Computed values

According to RPBE ΔSCF on r2SCAN+rVV10 geometries, a surface Pd atom (bonded to H and 9 Pd; 0.1 Å above the adsorbate-free surface's top heavy atom; one of 2 alike) beside reacted SiH2I2 (split into SiH (on Pd), H (on Pd) and 2 × I (on Pd)) on bare Pd(111) (coverage 0.95 per nm²) (remark: its lab check passed, but had no case like this; other products may be lower) has a Pd 3d5/2 BE (vs. EF, one-point calibration to experiment) of 335.03 eV and a XPS chemical shift of Pd 3d5/2 from the substrate component of -0.06 eV.